Within ωB97X-D3(BJ), the transition state of the gas-phase ligand exchange Ir(MeCp)(cod) + Al(CH3)3 → Ir(CH3)(cod) + Al(MeCp)(CH3)2 (singlet path; cod: 1,5-cyclooctadiene) is found to have a bond-forming Al···C distance of 3.06 Å and a BO_Mayer(Al–C) of the forming bond of 0.10. Within ωB97X-D3(BJ), an intermediate of the gas-phase ligand exchange Pt(MeCp)(CH3)3 + AlH3 → PtH(MeCp)(CH3)2 + AlH2(CH3) (singlet, with both the old and the new bonds) is found to have a separation of the aluminum and carbon atoms between which the reaction forms a bond of 2.19 Å and a Mayer bond index of the Al-C bond that the reaction creates of 0.52. the vapor-phase conversion of AlH(CH3)2 and AlCl3 into AlH(CH3)Cl and Al(CH3)Cl2 by exchange of ligands was studied in ωB97X-D3(BJ), where its internuclear separation of the reacting Al–C bond in the first reactant equals 1.95 Å, its MBO of the reacting Al–C bond in reactant 1 equals 1.06, its Hirshfeld charge q_Al in reactant 1 equals 0.55 e, its bond distance d(Al–Cl) (reactant 2, reacting bond) equals 2.07 Å, its MBO of the reacting Al–Cl bond in reactant 2 equals 1.27 and its Hirshfeld charge on Al in the second reactant equals 0.54 e. Within ωB97X-D3(BJ), gaseous AlMe2F (name: fluorodimethylaluminium) is found to have a distance from central Al to ligand C of 1.943 Å, a distance between Al and F of 1.666 Å, a carbon–aluminum–carbon angle of 126 °, a θ_min(C–Al–F) of 116 ° and a maximum bond angle θ(C-Al-F) of 117 °. Within ωB97X-D3(BJ), the product complex of the gas-phase ligand exchange Pt(CH3)2(cod) + AlCl3 → Pt(CH3)(cod)Cl + Al(CH3)Cl2 (singlet; cod: 1,5-cyclooctadiene) is found to have a separation of the aluminum and carbon atoms between which the reaction forms a bond of 1.94 Å and a Mayer bond index of the Al-C bond that the reaction creates of 1.11. Within ωB97X-D3(BJ), gaseous AlMe(OAc) (name: (acetato)(methyl)aluminium) is found to have a distance from central Al to ligand C of 1.962 Å, a distance from central Al to ligand O of 1.933 Å, a ∠C–Al–O of 111 ° and an oxygen–aluminum–oxygen angle of 68 °. Within ωB97X-D3(BJ), the gas-phase silylation reaction Al(CH3)3 + SiH4 → Al(SiH3)(CH3)2 + CH4 is found to have an internuclear separation of the reacting Al–C bond in the first reactant of 1.96 Å, a MBO of the reacting Al–C bond in reactant 1 of 1.05, a Hirshfeld charge q_Al in reactant 1 of 0.59 e, a bond distance d(H–Si) (reactant 2, reacting bond) of 1.48 Å and a MBO of the reacting H–Si bond in reactant 2 of 0.96. Within ωB97X-D3(BJ), the gas-phase reaction Al(CH3)3 + SiH3OSiOSiH3 → Al(Si(CH3)(OSiH3)2)(CH3)2 (second reactant: a molecular model of a twofold Si, which is a silylene; surface modeled: silica) is found to have an internuclear separation of the reacting Al–C bond in the first reactant of 1.96 Å, a MBO of the reacting Al–C bond in reactant 1 of 1.05 and a Hirshfeld charge q_Al in reactant 1 of 0.59 e. gaseous AlMe(SH)⁺ (singlet, cation of: methyl(sulfanyl)aluminium) was studied in ωB97X-D3(BJ), where its distance between Al and C equals 1.903 Å, its distance between Al and S equals 2.106 Å and its ∠C–Al–S equals 178 °. an intermediate in the gas-phase ligand metathesis Al(CH3)2Cl + AlH3 → AlH(CH3)Cl + AlH2(CH3) (singlet spin state, old bonds retained alongside the new) was studied in ωB97X-D3(BJ), where its scissile Al–C bond distance equals 2.10 Å, its MBO of the Al–C bond that breaks in the reaction equals 0.62, its scissile Al–H bond distance equals 1.72 Å, its MBO of the Al–H bond that breaks in the reaction equals 0.47, its separation of the aluminum and hydrogen atoms between which the reaction forms a bond equals 1.72 Å and its Mayer bond index of the Al-H bond that the reaction creates equals 0.46. Within ωB97X-D3(BJ), the gas-phase ligand exchange WH2Cp2 + AlH3 → WH3Cp + AlH2Cp is found to have a d(Al–C) of the new bond in the second product of 2.23 Å, an Al–C Mayer bond order in the second product (new bond) of 1.88 and a charge on the aluminum centre in the second product by Hirshfeld partitioning of 0.40 e. Within ωB97X-D3(BJ), gaseous AlMe(AsH3) (name: (arsine)(methyl)aluminium) is found to have a distance between Al and C of 2.014 Å, a distance between Al and As of 3.132 Å and a ∠As–Al–C of 77 °. Within ωB97X-D3(BJ), the transition state of the gas-phase ligand exchange Mo(CH2CHCH2)Cp(CO)2 + AlCl3 → MoCpCl(CO)2 + Al(CH2CHCH2)Cl2 (S = 0 pathway, step 1 of 2) is found to have a separation of the aluminum and carbon atoms between which the reaction forms a bond of 2.00 Å and a Mayer bond index of the Al-C bond that the reaction creates of 0.86. Within ωB97X-D3(BJ), the transition state for conversion of Al(C2H5)3 and HCl into Al(C2H5)2Cl and C2H6 by homogeneous vapor-phase protonolysis (S = 0 pathway) is found to have an interatomic distance R(Al-C) of the cleaving bond of 2.04 Å, a MBO of the breaking Al–C bond of 0.84, an interatomic distance R(H-Cl) of the cleaving bond of 1.39 Å, a MBO of the breaking H–Cl bond of 0.69, a bond-forming Al···Cl distance of 2.54 Å and a BO_Mayer(Al–Cl) of the forming bond of 0.39. Within ωB97X-D3(BJ), gaseous AlMe2(OCH2CF3) (name: dimethyl(2,2,2-trifluoroethoxo)aluminium) is found to have a distance from central Al to ligand C of 1.940 Å, a distance between Al and O of 1.722 Å, a carbon–aluminum–carbon angle of 126 °, a θ_min(C–Al–O) of 116 ° and a maximum bond angle θ(C-Al-O) of 119 °. Within ωB97X-D3(BJ), gaseous Al(CF3)Cl2⁺ (doublet, cation of: dichloro(trifluoromethyl)aluminium) is found to have a distance between Al and C of 2.582 Å, a distance from central Al to ligand Cl of 2.010 Å, a θ_min(C–Al–Cl) of 101 °, a maximum bond angle θ(C-Al-Cl) of 102 ° and a chlorine–aluminum–chlorine angle of 157 °. Within ωB97X-D3(BJ), the reactant complex of the gas-phase ligand exchange AlH(CH3)2 + AlH(CH3)2 → AlH2(CH3) + Al(CH3)3 (singlet) is found to have a separation of the aluminum and carbon atoms between which the reaction forms a bond of 3.87 Å and a Mayer bond index of the Al-C bond that the reaction creates of 0.00. the gas-phase reaction Al(CH3)3 + HOSiH2OSiH2OH → Al(OSiH2OSiH2OH)(CH3)2 + CH4 (second reactant: a molecular model of a pair of neighbouring silanols; surface modeled: silica) was studied in ωB97X-D3(BJ), where its internuclear separation of the reacting Al–C bond in the first reactant equals 1.96 Å, its MBO of the reacting Al–C bond in reactant 1 equals 1.05, its Hirshfeld charge q_Al in reactant 1 equals 0.59 e, its H-O distance (shorter reacting bond in the second reactant) equals 0.96 Å, its H-O Mayer bond order (shorter reacting bond in the second reactant) equals 0.94 and its H-O distance (longer reacting bond in the second reactant) equals 0.97 Å. Within ωB97X-D3(BJ), gaseous AlMe2(NSi2H6)⁻ (doublet, anion of: (disilylamido)dimethylaluminium) is found to have a distance from central Al to ligand C of 2.006 Å, a distance between Al and N of 1.909 Å, a carbon–aluminum–carbon angle of 112 ° and a ∠C–Al–N of 107 °. Within ωB97X-D3(BJ), the gas-phase proton-transfer reaction AlH(CH3)2 + CH3OH → AlH(CH3O)(CH3) + CH4 is found to have an internuclear separation of the reacting Al–C bond in the first reactant of 1.95 Å, a MBO of the reacting Al–C bond in reactant 1 of 1.06, a Hirshfeld charge q_Al in reactant 1 of 0.55 e, a bond distance d(H–O) (reactant 2, reacting bond) of 0.96 Å and a MBO of the reacting H–O bond in reactant 2 of 0.98. Within ωB97X-D3(BJ), the transition state of the gas-phase ligand exchange Ru(EtCp)2 + AlH3 → RuH(EtCp) + AlH2(EtCp) (S = 0 pathway, step 1 of 2) is found to have a separation of the aluminum and carbon atoms between which the reaction forms a bond of 2.22 Å and a Mayer bond index of the Al-C bond that the reaction creates of 0.48. an intermediate of the gas-phase ligand exchange IrCp(CO)2 + AlCl3 → IrCl(CO)2 + AlCpCl2 (singlet spin state, old bonds retained alongside the new) was studied in ωB97X-D3(BJ), where its separation of the aluminum and carbon atoms between which the reaction forms a bond equals 2.03 Å and its Mayer bond index of the Al-C bond that the reaction creates equals 0.95. Within ωB97X-D3(BJ), the transition state of the gas-phase ligand exchange Ru(EtCp)(dmpd) + AlH3 → RuH(dmpd) + AlH2(EtCp) (singlet path, step 1 of 2; dmpd: 2,4-dimethylpentadienyl) is found to have a separation of the aluminum and carbon atoms between which the reaction forms a bond of 2.22 Å and a Mayer bond index of the Al-C bond that the reaction creates of 0.48. the transition state of the gas-phase reaction Al(CH3CH(CH3)O)(CH3)2 + Si(OH)(NH2)3 → Al(CH3CH(CH3)O)(OSi(NH2)3)(CH3) + CH4 (singlet path; second reactant: a molecular model of a silanol on nitride; surface modeled: silicon nitride) was studied in ωB97X-D3(BJ), where its interatomic distance R(Al-C) of the cleaving bond equals 2.11 Å, its MBO of the breaking Al–C bond equals 0.70, its interatomic distance R(H-O) of the cleaving bond equals 1.20 Å, its MBO of the breaking H–O bond equals 0.41, its bond-forming Al···O distance equals 1.84 Å and its BO_Mayer(Al–O) of the forming bond equals 0.69.